Rh₃IrP₄Te₄ [R3, No. 146] (temperature: 600, bands: hse06, doping: 21) was studied in r2SCAN's bands fitted to HSE06's (with spin-orbit coupling), where its HSE06+SOC band gap of the bands used (negative for band overlap) equals 1.19 eV.